{"formula": "FeO6RuSb2", "sg": "Pmm2", "xc": "GGA-PBEsol", "remark": "doubtful", "atomic volume [Å³ per atom]": 12.7}
{"formula": "CoCu5Sn6", "sg": "P-3m1", "xc": "r2SCAN+rVV10", "DOS near E_F (about ±0.4 eV) [states/eV per atom]": 0.423}
{"formula": "ordered Mg0.75Zn0.25S", "sg": "C2/m", "xc": "r²SCAN", "computed electronic band gap [eV]": 2.25}
{"formula": "CsI6RbTe", "sg": "F-43m", "case": "[001] axis strained uniaxially by +1.5%", "xc": "SCAN", "m_e* [m₀]": 0.25}
{"formula": "Al6GaP7", "sg": "R3m", "xc": "MACE-MPA-0+D3(BJ) (machine-learned potential)", "polycrystalline shear modulus in the Voigt-Reuss-Hill approximation [GPa]": 43.05, "Hill Young's modulus E_H [GPa]": 112.8, "c11 [GPa]": 169.2, "c12 [GPa]": 70.65, "c13 [GPa]": 57.59, "c33 [GPa]": 180.1}
{"formula": "Cs2I6LiSb", "sg": "Fm-3m", "case": "-1.5% isotropic strain within the (001) plane", "xc": "GGA-PBEsol", "mass density [g/cm3]": 4.782, "mean nearest-neighbour distance [angstrom]": 3.132, "minimum first-shell distance around Li [angstrom]": 2.842, "maximum first-shell bond length around lithium [angstrom]": 2.968, "lattice strain Δd/d_0 of the (001) planes [%]": 1.046}
{"formula": "4H-SiC", "sg": "P63mc", "case": "-2.4% uniaxial strain along [0001]", "xc": "Tersoff (force field)", "total energy per atom referenced to zero strain [meV per atom]": 10.13, "uniaxial stress (+ tensile, − compressive) [GPa]": -13.16}
{"formula": "Se6SnTaTi", "case": "freestanding sheet", "xc": "WC", "computed electronic band gap [eV]": 0.00}
{"formula": "Al2NP", "sg": "R3m", "case": "-2% uniaxial strain along [1-100]", "xc": "GGA-PBEsol", "computed electronic band gap [eV]": 0.00}
{"formula": "S4SnV", "case": "freestanding sheet, under an in-plane biaxial strain of +1.5%", "xc": "GGA-PBEsol", "magnetic moment [μB/atom]": 0.11}
{"formula": "ZrWCB", "sg": "R3m", "case": "+0.75% shear strain between [0001] and [1-100]", "xc": "GGA-PBE", "mean nearest-neighbour distance [angstrom]": 2.247, "minimum first-shell distance around W [angstrom]": 2.211, "maximum first-shell bond length around tungsten [angstrom]": 2.250}
{"formula": "Ge2MgN4Sn", "sg": "Cm", "case": "under 10 GPa pressure", "xc": "GGA-PBEsol", "computed electronic band gap [eV]": 0.81}
{"formula": "O5Ta2", "sg": "Pmm2", "xc": "r²SCAN", "computed electronic band gap [eV]": 2.41, "experiment": "O5Ta2 (phase not stated): band gap = 4.0 eV (n-type)"}
{"formula": "ordered Sn0.25Si0.75O2", "sg": "C2/m", "xc": "r²SCAN", "remark": "without LO-TO splitting", "highest optical phonon frequency at Γ [cm^-1]": 901}
{"formula": "CSn", "sg": "P3m1", "xc": "DFT-LDA", "remark": "doubtful: it includes the strain energy of another functional's geometry", "energy relative to the P63mc phase [meV per atom]": 0.15}
{"formula": "AgLuS2", "sg": "I4_1/amd", "case": "-1.6% isotropic strain within the (100) plane", "xc": "optB88-vdW", "computed electronic band gap [eV]": 0.79}
{"formula": "Fe2Co4InAl", "sg": "R-3m", "case": "+3.6% biaxial strain in the (0001) plane", "xc": "GGA-PBEsol", "highest spin magnetic moment among all atomic sites [Bohr magnetons]": 2.776, "total energy per atom referenced to zero strain [meV per atom]": 34.58, "mean in-plane stress σ_∥ (positive = tensile) [GPa]": 12.47}
{"formula": "IPPbSr", "case": "freestanding sheet", "xc": "GLLB-SC", "computed electronic band gap [eV]": 2.25}
{"formula": "Cl4CuMn", "sg": "Cmmm", "xc": "revPBE", "DOS near E_F (about ±0.2 eV) [states/eV per atom]": 0.491, "electron spin polarization in an energy window around E_F [%]": 99.90, "highest spin magnetic moment among all atomic sites [Bohr magnetons]": 4.053}
{"formula": "InLuO8Ta2", "sg": "P2", "xc": "r²SCAN", "atomic volume [Å³ per atom]": 12.3}
{"formula": "AuCuSn2", "sg": "P3m1", "case": "-1.2% isotropic strain within the (0001) plane", "xc": "optB88-vdW", "atomic volume [Å³ per atom]": 21.4}
{"formula": "Al2BN4Y", "sg": "P3m1", "xc": "rev-vdW-DF2", "mass density [g/cm3]": 4.738, "mean nearest-neighbour distance [angstrom]": 2.042, "a-axis length [angstrom]": 2.914, "lattice parameter c [angstrom]": 9.997, "average nearest-neighbor distance at the 3-coordinate Y site [angstrom]": 2.340}
{"formula": "CPbSiTe", "sg": "R3m", "case": "under 1 GPa pressure", "xc": "rVV10", "atomic volume [Å³ per atom]": 26.4}
{"formula": "SSeZr", "sg": "P3m1", "xc": "PBE+D3(BJ)", "polycrystalline shear modulus in the Voigt-Reuss-Hill approximation [GPa]": 27.49, "Hill Young's modulus E_H [GPa]": 66.75, "c11 [GPa]": 125.3, "c12 [GPa]": 25.32, "c13 [GPa]": 9.85}